Calculated properties

[DLPNO-CCSD(T)/CBS//B3LYP-D4 plus ωB97M-V/SMD solvation with no outer waters] the aqueous equilibrium [CoCl3(H2O)3] + Cl⁻ ⇌ [CoCl4(H2O)2]⁻ + H2O (remark: the same calculation in ωB97M-V/SMD missed its lab check; the method's mean absolute error on like measurements is 9.5 log units; a large T1 diagnostic; a closed shell was kept, though an open one is lower; a structure keeps a stray imaginary mode): log stability constant (log₁₀ K) at 25 °C = 5.5